First-principles data

Crystal, System, Functional, Remark, "Energy of the transition state less that on the clean surface, both relative to the gas [eV]"
reaction Ru(tmm)(CO)3* → Ru(CO)3* + tmm* on Ru(10-15) precovered with 2.4 tmm per nm², "1.69 nm² cell, tmm: trimethylenemethane", r2SCAN+rVV10//rev-vdW-DF2, "the same calculation in rev-vdW-DF2 missed its lab check on clean surfaces' barriers; the barrier may be far too high, as the path may not begin at the reactant's lowest pose; the clean surface's value is doubtful", 1.90